DFT results

a ferroelectric Pca2_1 Hf0.5Zr0.5O2(001) film sandwiched between W(110) electrodes under short-circuit conditions (8 cation layers thick, ordered alloy, bcc W strained to match the film, abrupt interfaces, single domain, polarization relative to cubic fluorite, 1/2 extra N per outermost cation at the top interface, P pointing toward that interface) was studied in PBEsol on r2SCAN+rVV10 geometries (remark: not checked against measurements), where its E_⊥ in the film (normal to the film plane, negative if opposing P) equals 1.3 MV/cm. Within PBEsol on r2SCAN+rVV10 geometries, a ferroelectric Pca2_1 Hf0.5Zr0.5O2(001) film sandwiched between V(110) electrodes under short-circuit conditions (single-domain cation-ordered film of 8 cation layers, sharp interfaces, bcc V electrodes strained to the film lattice, P relative to cubic fluorite) (remark: not checked against measurements) is found to have an E_⊥ in the film (normal to the film plane, negative if opposing P) of -2.3 MV/cm. Within LDA on r2SCAN+rVV10 geometries, a shorted SrRuO3(001)/PbTiO3(001)/SrRuO3(001) MFM stack (tetragonal P4mm ferroelectric, SrO electrode termination) (17 cation planes thick, ending in TiO2, cubic perovskite SrRuO3 strained to fit the film, abrupt single-domain model, with Al in place of all the outermost cations at its top interface, polarized toward the top interface) (remark: not checked against measurements; carriers spilled into the film in r2SCAN+rVV10, so barriers and fields reflect a pinned band edge, not the interface) is found to have an E_⊥ in the film (normal to the film plane, negative if opposing P) of -2.9 MV/cm. the IrO2/AlN/IrO2 stack in short circuit ((0001)-oriented wurtzite film, O-terminated (100) electrodes) (thickness: 8 cation planes, electrodes: IrO2 (rutile) strained to the film, domain state: single) was studied in RPBE on r2SCAN+rVV10 geometries (remark: not checked against measurements; an electrode reconstructed; an interface reacted), where its E_⊥ in the film (normal to the film plane, negative if opposing P) equals -1.4 MV/cm. Within r2SCAN+rVV10, a short-circuited NbN(111)/HfO2(001)/NbN(111) capacitor with a polar Pca2_1 film and Nb-terminated electrodes (monodomain film of 8 cation layers, rocksalt NbN electrodes strained to the film lattice, sharp interfaces, P relative to cubic fluorite) (remark: not checked against measurements) is found to have an E_⊥ in the film (normal to the film plane, negative if opposing P) of 3.7 MV/cm. a ferroelectric Pca2_1 Hf0.5Zr0.5O2(001) film sandwiched between Mo(110) electrodes under short-circuit conditions (8 cation planes thick, ordered alloy, bcc Mo strained to fit the film, abrupt single-domain model, polarization counted from cubic fluorite, with 1/2 O removed for each outermost cation at its top interface, polarized away from the top interface) was studied in TASK on r2SCAN+rVV10 geometries (remark: not checked against measurements), where its E_⊥ in the film (normal to the film plane, negative if opposing P) equals -0.1 MV/cm. Within RPBE on r2SCAN+rVV10 geometries, a shorted capacitor of polar (Pca21) HfO2 (001) between Hf(0001) electrodes (8 cation planes thick, hcp Hf strained to fit the film, abrupt single-domain model, polarization counted from cubic fluorite) (remark: not checked against measurements; the electrode is strained by up to 5.6%) is found to have an E_⊥ in the film (normal to the film plane, negative if opposing P) of 2.4 MV/cm. a ferroelectric Pca2_1 Hf0.5Zr0.5O2(111) film sandwiched between Ti(0001) electrodes under short-circuit conditions (6 cation layers, ordered alloy, hcp Ti strained to match the film, abrupt interfaces, single domain, polarization referenced to cubic fluorite) was studied in r2SCAN+rVV10 (remark: not checked against measurements; the electrode is strained by up to 7.9%; an electrode reconstructed), where its E_⊥ in the film (normal to the film plane, negative if opposing P) equals 0.9 MV/cm. Within PBEsol on r2SCAN+rVV10 geometries, a shorted capacitor of polar (Pca21) ZrO2 (111) between N-ended VN(111) electrodes (6 cation planes thick, rock-salt VN strained to fit the film, abrupt single-domain model, polarization counted from cubic fluorite) (remark: not checked against measurements; the electrode is strained by up to 6.5%; an electrode reconstructed) is found to have an E_⊥ in the film (normal to the film plane, negative if opposing P) of 2.2 MV/cm. Within LDA on r2SCAN+rVV10 geometries, WZ GaN(0001) between B-terminated TiB2(0001) plates with no voltage across them (8 cation layers, AlB2-type TiB2 pseudomorphic to the film, single ferroelectric domain, abrupt junctions) (remark: not checked against measurements; the electrode is strained by up to 5.2%; carriers spilled into the film in r2SCAN+rVV10, so barriers and fields reflect a pinned band edge, not the interface) is found to have an E_⊥ in the film (normal to the film plane, negative if opposing P) of 7.3 MV/cm. a wurtzite AlN(0001) capacitor with Re(0001) electrodes under short-circuit boundary conditions (8 cation planes thick, hcp Re strained to fit the film, abrupt single-domain model) was studied in PBEsol in Quantum ESPRESSO on r2SCAN+rVV10 geometries (remark: not checked against measurements), where its E_⊥ in the film (normal to the film plane, negative if opposing P) equals 1.6 MV/cm. Within LDA on r2SCAN+rVV10 geometries, a ferroelectric Pca2_1 HfO2(001) film sandwiched between Al(111) electrodes under short-circuit conditions (single-domain slab with 8 cation planes, fcc aluminum strained to fit it, atomically abrupt interfaces, polarization measured from the cubic fluorite structure) (remark: not checked against measurements; the electrode is strained by up to 7.3%) is found to have an E_⊥ in the film (normal to the film plane, negative if opposing P) of 0.4 MV/cm. Within RPBE on r2SCAN+rVV10 geometries, a short-circuited MoN(0001)/ZrO2(111)/MoN(0001) capacitor with a polar Pca2_1 film and N-terminated electrodes (6 cation monolayers, single-domain state, abrupt contacts to NiAs-type MoN strained onto the film, P defined relative to centrosymmetric cubic fluorite) (remark: not checked against measurements; an electrode reconstructed; the film became distorted at an interface) is found to have an E_⊥ in the film (normal to the film plane, negative if opposing P) of -1.7 MV/cm. a shorted capacitor of polar (Pca21) Hf0.5Zr0.5O2 (001) between Ni(001) electrodes (8 cation planes thick, ordered alloy, fcc Ni strained to fit the film, abrupt single-domain model, polarization counted from cubic fluorite) was studied in RPBE on r2SCAN+rVV10 geometries (remark: not checked against measurements), where its E_⊥ in the film (normal to the film plane, negative if opposing P) equals 1.0 MV/cm. Within PBEsol on r2SCAN+rVV10 geometries, t-KNbO3(001) (space group P4mm) between TiC(001) electrodes in short circuit (17 cation planes thick, ending in NbO2, rock-salt TiC strained to fit the film, abrupt single-domain model) (remark: not checked against measurements; the electrode is strained by up to 8.1%; sensitive to the k-mesh; carriers spilled into the film in r2SCAN+rVV10, so barriers and fields reflect a pinned band edge, not the interface) is found to have an E_⊥ in the film (normal to the film plane, negative if opposing P) of -0.9 MV/cm. the TiN(110)/w-AlN(0001)/TiN(110) heterostructure under short-circuit boundary conditions (8 cation layers, mismatch taken up by straining the rock-salt TiN, abrupt interfaces, no domain walls) was studied in TASK on r2SCAN+rVV10 geometries (remark: not checked against measurements; the electrode is strained by up to 6.0%), where its E_⊥ in the film (normal to the film plane, negative if opposing P) equals -9.0 MV/cm. Within r2SCAN+rVV10, a shorted capacitor of tetragonal (P4mm) PbTiO3 (001) between Ru-ended RuAl(001) electrodes (17 cation planes thick, ending in TiO2, CsCl-type RuAl strained to fit the film, abrupt single-domain model) (remark: not checked against measurements; the electrode is strained by up to 8.0%; carriers spilled into the film in r2SCAN+rVV10, so barriers and fields reflect a pinned band edge, not the interface) is found to have an E_⊥ in the film (normal to the film plane, negative if opposing P) of -2.9 MV/cm. a wurtzite AlN (0001) film sandwiched between short-circuited RuO2-terminated SrRuO3(001) electrodes (8 cation planes thick, cubic perovskite SrRuO3 strained to fit the film, single domain) was studied in LDA on r2SCAN+rVV10 geometries (remark: not checked against measurements; an electrode reconstructed; an interface reacted; sensitive to spin), where its E_⊥ in the film (normal to the film plane, negative if opposing P) equals -4.5 MV/cm. a short-circuited Rh(001)/KNbO3(001)/Rh(001) capacitor with a tetragonal P4mm film (17 cation planes thick, ending in NbO2, fcc Rh strained to fit the film, abrupt single-domain model) was studied in RPBE on r2SCAN+rVV10 geometries (remark: not checked against measurements; sensitive to the k-mesh; carriers spilled into the film in r2SCAN+rVV10, so barriers and fields reflect a pinned band edge, not the interface), where its E_⊥ in the film (normal to the film plane, negative if opposing P) equals -1.8 MV/cm. the ZrN/GaN/ZrN stack in short circuit ((0001)-oriented wurtzite film, Zr-terminated (111) electrodes) (8 cation layers, mismatch taken up by straining the rock-salt ZrN, abrupt interfaces, no domain walls) was studied in PBEsol on r2SCAN+rVV10 geometries (remark: not checked against measurements; carriers spilled into the film in r2SCAN+rVV10, so barriers and fields reflect a pinned band edge, not the interface), where its E_⊥ in the film (normal to the film plane, negative if opposing P) equals 8.2 MV/cm. Within PBEsol on r2SCAN+rVV10 geometries, the TaN/Al0.75Y0.25N/TaN stack in short circuit ((0001)-oriented wurtzite film, Ta-terminated (111) electrodes) (8 cation planes in the film, cation-ordered with zigzag chains of the minority species, lattice mismatch taken up by straining the rock-salt TaN, sharp-interface monodomain model) (remark: not checked against measurements; the electrode is strained by up to 7.8%; an electrode reconstructed) is found to have an E_⊥ in the film (normal to the film plane, negative if opposing P) of 2.1 MV/cm. a shorted capacitor of wurtzite AlN (0001) between CoAl(110) electrodes (8 cation planes thick, CsCl-type CoAl strained to fit the film, abrupt single-domain model) was studied in PBEsol on r2SCAN+rVV10 geometries (remark: not checked against measurements), where its E_⊥ in the film (normal to the film plane, negative if opposing P) equals 2.7 MV/cm. Within r2SCAN+rVV10, a shorted capacitor of polar (Pca21) ZrO2 (001) between Ta-ended TaC(111) electrodes (8 cation planes thick, rock-salt TaC strained to fit the film, abrupt single-domain model, polarization counted from cubic fluorite) (remark: not checked against measurements) is found to have an E_⊥ in the film (normal to the film plane, negative if opposing P) of 3.2 MV/cm. a shorted capacitor of wurtzite Al0.67Sc0.33N (0001) between Hf(0001) electrodes (8 cation planes thick, ordered alloy with zigzag chains of the rarer cation, hcp Hf strained to fit the film, single domain) was studied in self-consistent HSE06 on r2SCAN+rVV10 geometries (remark: not checked against measurements; an interface reacted; a band edge is near the Fermi level in r2SCAN+rVV10, so carriers may spill into the film; a hybrid is unreliable in the metal), where its E_⊥ in the film (normal to the film plane, negative if opposing P) equals 5.1 MV/cm. a shorted capacitor of tetragonal (P4mm) KNbO3 (001) between TiN(001) electrodes (17 cation planes thick, ending in NbO2, rock-salt TiN strained to fit the film, abrupt single-domain model) was studied in r2SCAN+rVV10 (remark: not checked against measurements; the electrode is strained by up to 6.0%; sensitive to the k-mesh; carriers spilled into the film in r2SCAN+rVV10, so barriers and fields reflect a pinned band edge, not the interface), where its E_⊥ in the film (normal to the film plane, negative if opposing P) equals -0.1 MV/cm. t-BaTiO3(001) (space group P4mm) between TiN(001) electrodes in short circuit (16 cation planes thick, ending in TiO2 below and BaO above, rock-salt TiN strained to fit the film, abrupt single-domain model, polarized away from the top interface) was studied in RPBE on r2SCAN+rVV10 geometries (remark: not checked against measurements; the electrode is strained by up to 6.1%; carriers spilled into the film in r2SCAN+rVV10, so barriers and fields reflect a pinned band edge, not the interface; rough, as the potential in the film isn't linear), where its E_⊥ in the film (normal to the film plane, negative if opposing P) equals 1.4 MV/cm. a short-circuited Au(001)/BaTiO3(001)/Au(001) capacitor with a tetragonal P4mm film (17 cation planes thick, ending in TiO2, fcc Au strained to fit the film, abrupt single-domain model) was studied in LDA on r2SCAN+rVV10 geometries (remark: not checked against measurements; sensitive to the k-mesh; carriers spilled into the film in r2SCAN+rVV10, so barriers and fields reflect a pinned band edge, not the interface), where its E_⊥ in the film (normal to the film plane, negative if opposing P) equals -0.4 MV/cm. Within LDA on r2SCAN+rVV10 geometries, a shorted capacitor of wurtzite Al0.67Sc0.33N (0001) between Al(111) electrodes (8 cation planes thick, ordered alloy with zigzag chains of the rarer cation, fcc Al strained to fit the film, abrupt single-domain model, with 1 N added for each outermost cation at its top interface, polarized away from the top interface) (remark: not checked against measurements; an electrode reconstructed) is found to have an E_⊥ in the film (normal to the film plane, negative if opposing P) of -2.5 MV/cm. a shorted SrRuO3(001)/BaTiO3(001)/SrRuO3(001) MFM stack (tetragonal P4mm ferroelectric, RuO2 electrode termination) (17 cation planes thick, ending in BaO, cubic perovskite SrRuO3 strained to fit the film, abrupt single-domain model, with La in place of all the outermost cations at its top interface, polarized away from the top interface) was studied in LDA on r2SCAN+rVV10 geometries (remark: not checked against measurements; sensitive to spin; a band edge is near the Fermi level in r2SCAN+rVV10, so carriers may spill into the film), where its E_⊥ in the film (normal to the film plane, negative if opposing P) equals -0.7 MV/cm. Within PBEsol on r2SCAN+rVV10 geometries, the TaN/Zn0.67Mg0.33O/TaN stack in short circuit ((0001)-oriented wurtzite film, Ta-terminated (111) electrodes) (t = 8 cation layers, cation-ordered alloy (minority species in zigzag chains), TaN (B1) strained to lattice-match the film, monodomain state) (remark: not checked against measurements; an interface reacted; carriers spilled into the film in r2SCAN+rVV10, so barriers and fields reflect a pinned band edge, not the interface) is found to have an E_⊥ in the film (normal to the film plane, negative if opposing P) of -2.4 MV/cm. a short-circuited Pt(001)/BaTiO3(001)/Pt(001) capacitor with a tetragonal P4mm film (21 cation planes thick, ending in BaO, fcc Pt strained to fit the film, abrupt single-domain model) was studied in TASK on r2SCAN+rVV10 geometries (remark: not checked against measurements), where its E_⊥ in the film (normal to the film plane, negative if opposing P) equals 1.3 MV/cm. WZ AlN(0001) between W-terminated WN(0001) plates with no voltage across them (8 cation layers, NiAs-type WN pseudomorphic to the film, single ferroelectric domain, abrupt junctions) was studied in TASK on r2SCAN+rVV10 geometries (remark: not checked against measurements), where its E_⊥ in the film (normal to the film plane, negative if opposing P) equals 4.4 MV/cm.